First-principles data

compound & space group & case & method & calculated energy band gap [eV] \\
\hline
F$_{6}$HfNb & Fm-3m, no. 225 & ε$_{biax}$ = +0.5% in the (111) plane & PBEsol & 0.00 \\
NbTi$_{5}$ & Amm2, no. 38 & - & vdW-DF-C09 & 0.00 \\
BeCd$_{3}$S$_{2}$Te$_{2}$ & Pmm2, no. 25 & - & HSE06 & 1.57 \\
HfO$_{8}$Ta$_{2}$Ti & P2/m, no. 10 & 7.5 GPa & TASK & 0.00 \\
AlHf$_{2}$NbO$_{8}$ & I-4m2, no. 119 & - & AM05 & 2.56 \\
La6InGa & P-6m2 & at 3 GPa & HSE06 & 0.00 \\
As$_{3}$B$_{4}$N & P-43m, no. 215 & - & r²SCAN & 0.30 \\
ZnSb2SeSCl2 & Cm & on the lattice of HgSb2SeSCl2 & HSE06 & 0.95 \\
AuScSn & P-62m, no. 189 & - & HSE06 & 0.00 \\
atokite (Pd$_{3}$Sn) & - & ε$_{biax}$ = -2% in the (001) plane & PBEsol & 0.00 \\
CaIn$_{2}$Li$_{2}$Y & P-3m1, no. 164 & - & HSE12s & 0.00 \\
O$_{8}$P$_{2}$RbTa & C2/m, no. 12 & [001] axis strained uniaxially by +0.5% & EV93 & 3.70 \\